DFT results

Calculations on Sn₂Ge₃Se₂Te₃ (space group C2/m) with DFT-PBEsol yield a volume per atom of 25.9 Å^3/atom.

Calculations on barium copper phosphide (BaCu₂P₂) (space group I4/mmm) with SOGGA yield a volume per atom of 18.1 Å^3/atom.

Calculations on Pd4NiCuSn2 (space group Pmmm) with HISS yield a volume per atom of 15.0 Å^3/atom.

With DFT-HSE06, we obtain for strontium molybdenum sulfide (SrMoS₃) (space group Pm3̄m) (at 3 GPa) a volume per atom of 20.5 Å^3/atom.

With MACE-MPA-0 (machine-learned potential), we obtain for InAl₂B₂Sb₄As (space group Imm2) a volume per atom of 24.5 Å^3/atom.

With DFT-PBEsol, we obtain for zirconium nickel gallium nitride (Zr₄NiGaN₂) (space group P6̄m2) (+1.5% biaxial strain in the (0001) plane) a volume per atom of 15.3 Å^3/atom.

Calculations on tantalum platinum selenide (TaPt₃Se₈) (space group C2/m) with HSE06+D3(BJ) yield a volume per atom of 20.3 Å^3/atom.

With DFT-HSE06, we obtain for the Ag-Al compound AgAl₄ (space group R3̄m) a volume per atom of 16.5 Å^3/atom.